Within SevenNet-0 (machine-learned potential), BaSrRu₂O₆ (No. 38) (remark: without LO-TO splitting) is found to have a maximum zone-center phonon frequency (no LO-TO splitting) of 461 cm^-1.
Within r2SCAN, Re (P63/mmc) is found to have a density of states within about 0.2 eV of the Fermi energy of 0.678 states/eV per atom and a mean magnitude of the group velocity on the Fermi surface of 5.557 10⁵ m/s.